First-principles data

orthorhombic Pb₃WO₅BrCl (Cmcm, #63) | r2SCAN | unit-cell parameter a 5.650 Å | b-axis length 13.29 Å | c-axis lattice parameter 11.19 Å | mass per unit volume 7.907 g/cm3 | average nearest-neighbor distance 2.245 Å | minimum first-shell coordination distance d_min of Br 3.110 Å